Simulation summary

Cu substituting for Al at the Σ9 (221)[1-10] symmetric tilt grain boundary in CsCl-type NiAl, substituting for Al 2.2 Å from the boundary plane, one solute atom per 0.74 nm² / DFT (r2SCAN) (remark: not checked against measurements) / segregation energy from a substitutional site in bulk NiAl (negative if bound): 0.00 eV